Calculated properties

Within r2SCAN meta-GGA, Zn3Se2S (#9) is found to have an electron DOS mass m_de of 0.15 m_0, a N_c at 300 K of 1.5e+18 cm⁻³, an energy separation to the next conduction band of 1.07 eV, a m_h of 0.73 m_0, a m_h* (DOS) of 1.4 m_0 and an effective density of states at the valence band edge at 300 K of 4.3e+19 cm⁻³.
Within r2SCAN meta-GGA, CaNi2Ge2 (I4/mmm) is found to have a real part of the relative permittivity at 633 nm of -1.7 and an imaginary part of the relative permittivity at 633 nm of 8.4.
AuCs3Po (#176) was studied in r²SCAN+rVV10, where its mean Bader basin volume V_Bader of Cs equals 43.8 Å3, its mean Bader basin volume V_Bader of Au equals 39.0 Å3 and its mean Bader basin volume V_Bader of Po equals 67.9 Å3.
WHoO4Cl (#12) was studied in r²SCAN shifted to the HSE06 gap, where its n(0) equals 1.89, its optical dielectric constant equals 3.59, its index of refraction at 589 nm equals 1.93, its double refraction at long wavelengths equals 0.097, its 589 nm birefringence equals 0.105 and its Abbe coefficient equals 36.
Within r²SCAN+rVV10, Y2LaLi3Te6 (#12) is found to have a calculated smallest direct gap including spin–orbit coupling (SOC) of 1.76 eV.
CuC3N3H4Br (P-1) was studied in r²SCAN+rVV10, where its C24 equals -2.3 GPa, its C25 equals -2.2 GPa, its C26 equals 1.8 GPa, its C34 equals 2.4 GPa, its C35 equals 23.0 GPa and its C36 equals 1.2 GPa.
PbSr2Cl6 (#136) was studied in r²SCAN+rVV10, where its conduction-band effective mass equals 5.30 m_0.
Al2Ga9Zn (#123) was studied in r2SCAN meta-GGA, where its optical absorption per unit volume of a small spherical particle in water between 400 and 700 nm equals 2.2 μm²/μm³ and its optical absorption per unit volume of a small spherical particle in water between 700 and 1350 nm equals 0.53 μm²/μm³.
CrFeCuO4 (#91) was studied in r²SCAN+U, where its spontaneous magnetization equals 0.88 T.
Within r²SCAN+U shifted to the HSE06 gap, CoK2Si3O8 (#1) is found to have a n(0) of 1.58, an optical dielectric constant of 2.49, an index of refraction at 589 nm of 1.59, a double refraction at long wavelengths of 0.010, a 589 nm birefringence of 0.010 and an Abbe coefficient of 58.
Within r²SCAN+rVV10, SnHfTe3 (#62) is found to have an effective mass of holes in the b direction of 0.62 m_0, a hole effective mass along the a axis of 0.84 m_0 and a m_h* along c of 4.0 m_0.
Ga2Cu (#225) was studied in r2SCAN meta-GGA, where its C11 equals 124 GPa, its C12 equals 76.4 GPa and its C44 equals 48.4 GPa.
Pt5MgTe (#123) was studied in r2SCAN meta-GGA, where its 5d orbital population per Pt atom (occupied states) equals 9.1, its occupied Pt 5d band center relative to the Fermi level equals -3.48 eV, its 5s orbital population per Te atom (occupied states) equals 1.7, its occupied Te 5s band center relative to the Fermi level equals -13.44 eV, its 5p orbital population per Te atom (occupied states) equals 4.0 and its occupied Te 5p band center relative to the Fermi level equals -5.77 eV.
UGdBa2O6 (#225) was studied in r²SCAN+U, where its E above hull equals 35 meV per atom and its mass density equals 7.44 g/cc.
IrYSbO (#129) was studied in r2SCAN meta-GGA, where its optical absorption per unit volume of a small spherical particle in water between 400 and 700 nm equals 13 μm²/μm³ and its optical absorption per unit volume of a small spherical particle in water between 700 and 1350 nm equals 5.7 μm²/μm³.
KCoVCl6 (C2) was studied in r²SCAN+U+rVV10, where its formation energy equals -1.52 eV per atom.